Computed values

crystal & space group & system & functional & lowest optical phonon frequency at Γ (imaginary shown as negative) [1/cm] \\
\hline
AlGaIn2O6 & P-6m2, hexagonal & biaxially strained by +2% in the (0001) plane & DFT (PBE) & 86.56 \\